Calculated properties

rhombohedral LaAlO3 (01-12) on Cu (100) by r²SCAN+rVV10 (remark: this method missed its lab check) => film's through-thickness static dielectric constant κ 26.1
Ca4Bi2O (001)/Ca2Ge (100) heterointerface by r²SCAN+rVV10 with HSE06 band edges => valence band offset (Ca4Bi2O relative to Ca2Ge) 0.53 eV, conduction band offset (Ca4Bi2O relative to Ca2Ge) 0.76 eV
P4mm BaTiO3(100) on Im-3 IrP3(100) by r²SCAN+rVV10 => work of separation W_sep 1.19 J/m², minimum interfacial distance 1.59 Å, interface dipole -3.61 eV
AlAs (110)/SrHfO3 (001) heterointerface by r²SCAN+rVV10 with HSE06 band edges => valence band offset (AlAs relative to SrHfO3) 3.42 eV, conduction band offset (AlAs relative to SrHfO3) -0.34 eV
amorphous Ga0.9Si0.1O1.55 on monolayer MoS2 by r²SCAN with hybrid band edges (remark: a learned potential made the glass; this method failed its lab check) => conduction band offset (CBO, Ga0.9Si0.1O1.55 relative to MoS2) 0.382 eV, valence band offset (VBO, hole barrier) 2.694 eV
ScB2 (10−11)/Cu (001) interface by r²SCAN+rVV10 => work of separation W_sep 3.07 J/m², adhesion energy W_ad (capped at twice the metal's surface energy) 3.07 J/m², wetting angle θ 59 °, equilibrium interfacial distance d_0 1.70 Å
LuN (100)/trigonal La2O3 (0001) heterointerface by r²SCAN+rVV10 with HSE06 band edges => valence band offset (LuN relative to La2O3) 2.83 eV, conduction band offset (LuN relative to La2O3) -1.38 eV
P4/mmm TiAl(110) on Pnma CaZrO3(010) by r²SCAN+rVV10 with HSE06 band edges (remark: this method failed a lab check: a barrier's change between two metals on one substrate) => n-type SBH 1.40 eV, p-type SBH 4.23 eV
KTaO3/AgNbO3 on SrTiO3(001) by a dielectric-dependent hybrid + spin-orbit coupling => valence band offset (KTaO3 relative to AgNbO3) -1.104 eV, calculated band gap E_g of KTaO3 3.854 eV, calculated band gap E_g of AgNbO3 2.178 eV
Ga(010) on TaB(111) (CrB structure) by r²SCAN+rVV10 => work of separation W_sep 2.81 J/m², adhesion energy W_ad (capped at twice the metal's surface energy) 2.64 J/m², wetting angle θ 0 °, equilibrium interfacial distance d_0 1.66 Å
TlErS2 (0001)/MgSiAs2 (110) heterointerface by r²SCAN+rVV10 with HSE06 band edges (remark: 4f levels left out) => valence band offset (TlErS2 relative to MgSiAs2) 1.01 eV, conduction band offset (TlErS2 relative to MgSiAs2) 1.06 eV
MgO (001)/Ti (0001) interface by r²SCAN+rVV10 => equilibrium interfacial distance d_0 2.18 Å